compound & system & method & remark & result \\
\hline
amorphous In-Ga-Zn oxide (In:Ga:Zn = 3:1:2) & O atom (bonded to 3 In and 1 Zn at 2.02 to 2.26 Å) (the 2nd highest in coupling of 3 such), defect-free, quenched sample 4 & r2SCAN with semicore states & such values missed their lab check; a learned potential made the glass & electric quadrupole coupling constant C_Q of the O-17 nucleus 1.17 MHz \\
amorphous WO3 with 4.1 OH per nm² (a model of tungsten's native oxide) versus amorphous SiO2 with 4.1 OH per nm² & initial uptake of RuO4 with no inhibitor, precursor at 10 Pa & transition-state theory on optB88-vdW//r2SCAN+rVV10 (no better than guessing on published processes) & r2SCAN+rVV10 missed its lab check on sticking probabilities; first steps on ideal surfaces, not a film's selectivity; one patch of a glass that a learned potential made; the limits are for a further step that takes 1 s or no time; the slab has a lower form; this approach missed its lab check on selectivity; uptake on oxidised W may be too low & lower limit of log10(uptake rate on oxidized W / uptake rate on SiO$_2$) at 150 °C -9.9; lower limit of log10(uptake rate on oxidized W / uptake rate on SiO$_2$) at 250 °C -10.2; lower limit of log10(uptake rate on oxidized W / uptake rate on SiO$_2$) at 350 °C -10.4; upper limit of log10 of the uptake rate on oxidised W over that on SiO$_2$ at 150 °C 11.0; upper limit of log10 of the uptake rate on oxidised W over that on SiO$_2$ at 250 °C 11.2; upper limit of log10 of the uptake rate on oxidised W over that on SiO$_2$ at 350 °C 11.4 \\
polar orthorhombic (Pca21) ZrO2 with Gd on 6.25% of the cation sites and compensating vacancies on 1.56% of the O sites & stress-free, one quasi-random Zr30Gd2O63 cell & r²SCAN & not checked against measurements & B$_{VRH}$ 205 GPa; shear modulus G (VRH) 95 GPa \\
perovskite SrTiO3 with 3 Ba for Sr in 4 formula units & lowest arrangement found, (001) film clamped to the lattice of SrRuO3, space group P4mm, pseudocubic axes a ≤ b & PBEsol & the same calculation in r2SCAN+rVV10 missed its lab check; for one orientation of the dopants; the cell is polar, so this may be a frozen ferroelectric's response; r2SCAN+rVV10 missed a lab check of how strain shifts anatase's soft mode; omits the quantum motion that keeps real SrTiO3 non-polar & frequency of the a-polarised soft phonon 92 cm⁻¹; soft-mode frequency along the b axis 92 cm⁻¹; wavenumber of the soft transverse optical phonon polarised along c 162 cm⁻¹; proportion of the ionic dielectric response along a arising from the soft phonon 0.45; soft-mode fraction of the ionic dielectric tensor component ε$_{ion}$,bb 0.45; proportion of the ionic dielectric response along c arising from the soft phonon 0.34 \\
the gas-phase ion-pair formation e⁻ + SiH3(OMe) → SiH2(OMe)⁺ + H⁻ + e⁻ & - & PBE0-D3(BJ)//ωB97X-D3(BJ) & not checked against measurements & minimum energy thermochemically required for the reaction at 0 K 10.25 eV \\
amorphous In-Zn-O with In:Zn = 1:1 & O atom (bonded to 3 In and 1 Zn; 2.50 Å from the defect) at an O vacancy (charge +2; the missing O was bonded to 3 In; nearest metals In at 1.9 Å, In at 2.1 Å, In at 2.6 Å, Zn at 2.9 Å and Zn at 3.3 Å) & r²SCAN & not checked against measurements; a learned potential made the glass; without the cell's charged background, about 0.2 eV higher per unit of positive charge; with the core hole its sign may differ & initial-state O 1s core-level shift (CLS) from the mean O binding energy in the defect-free film 0.17 eV; change in the atom's initial-state O 1s binding energy on introducing the defect 0.36 eV \\
amorphous In-Zn-O with In:Zn = 1:3 & O atom (neighbours Zn at 1.98 Å (which has 4 O), Zn at 1.99 Å (4 O), Zn at 2.06 Å (3 O), In at 2.10 Å (5 O); 2.74 Å from the defect) at an O vacancy (charge 0; the missing O was bonded to 2 In and 2 Zn; nearest metals Zn at 1.6 Å, Zn at 1.8 Å, In at 1.9 Å, In at 2.8 Å and Zn at 2.9 Å), 1 eV broadening, energies calibrated against the measured ZnO peak & r2SCAN with half a core hole & not checked against measurements; a learned potential made the glass & peak absorption cross section at the oxygen K edge (1st peak out of 3) 0.77 Mb; absolute height of the 2nd of 3 peaks in the oxygen K-edge absorption spectrum 0.93 Mb; O K-edge absorption cross section at the 3rd of 3 peaks 0.95 Mb \\
gaseous MoCl5(NHMe2)⁺ & cation of: pentachloro(dimethylamine)molybdenum & ωB97M-V//ωB97X-D3(BJ) & a ground state's spin is unsure & ground state multiplicity M 1 \\